DFT results

hexagonal YAuSi (space group P-62m, #189), (10-10) slab, 18.0 Å thick film / HSE12 (remark: doubtful: it includes the strain energy of another functional's geometry) / specific surface energy: 1.6 J/m²
orthorhombic Co2Pd6Ni (space group Fmmm, #69), (010) slab, 11.1 Å thick film / PBEsol / net magnetization: 0.8 Bohr magnetons per atom
orthorhombic ordered In0.5Ga0.5Sb (space group Pmc21, #26), (110) slab, 3.9 Å thick film / r2SCAN / ionization potential: 5.1 eV
La2Ir4GeAs3 (space group P-4m2), Sn substituting for Ge, 1 in 4 / PET-OMat-S (machine-learned potential) / substitution energy E_sub: 0.9 eV
tetragonal BeAg2SnTe4 (space group I-42m, #121), (100) slab, 12.1 Å thick film / PET-MAD-S 1.6 (machine-learned potential) / specific surface energy: 0.5 J/m²
orthorhombic ZrFe4SiGe (space group Cmmm, #65) / PBEsol+DMFT / calculated band gap E_g: 0.0 eV
trigonal ordered Sc0.25In0.5Al0.25N (space group P3m1, #156), neutral Al-site vacancy, pure-element reservoirs, 32-atom supercell / SevenNet-0 (machine-learned potential) / E_f: 7.4 eV
SrCaAg (space group C2/m) / r2SCAN / average volume per atom: 35 Å^3/atom
La2CoPtO6 (space group P21/c), (010) surface, 8.7 Å film / PBEsol / mean nearest-neighbor separation: 2.026 Å / film thickness (nucleus to nucleus): 7.835 Å / minimum nearest-neighbour distance: 1.759 Å
Sr3Au2In7 (space group C2/m), (100) surface, 10.0 Å film / r2SCAN+rVV10 / mean density of states in a window of roughly ±0.2 eV centred on E_F: 0.487 states/eV per atom
trigonal AgGaS2 (space group P3m1, #156) / HSE06 / G_H: 18.84 GPa / Hill-averaged Young's modulus: 52.31 GPa / elastic modulus C11: 102.0 GPa / elastic modulus C12: 71.39 GPa / elastic modulus C13: 47.39 GPa / elastic modulus C33: 176.0 GPa [experiment: AgGaS2 (I-42d): shear modulus 19 GPa, Young's modulus 52 GPa]
Cr7Se8 (space group C2/m), Te substituting for Se (site 1 of 3), 1 in 16 / PBEsol / substitution energy E_sub: 0.7 eV
Pd8InAl2 (space group C2/m), (100) surface, 19.3 Å film / PET-OMat-S (machine-learned potential) / specific surface energy: 1.5 J/m²
tetragonal CdPbP2 (space group I-42d, #122) / HSE06 / calculated band gap E_g: 0.2 eV
TeSe2 (space group C2) / r2SCAN+D3(BJ)+SOC / m_e*: 0.15 m_0
tetragonal AgAl6 (space group I4/mmm, #139), (101) slab, 8.6 Å thick film / PBEsol / specific surface energy: 1.1 J/m²